r2SCAN+U shifted to the HSE06 gap predicts that CrFeYO$_5$ (P2$_1$/c) has a refractive index at 589 nm (along b) of 2.31, a refractive index at 589 nm (at 27° from a) of 2.40 and a refractive index at 589 nm (at 27° from c) of 2.53.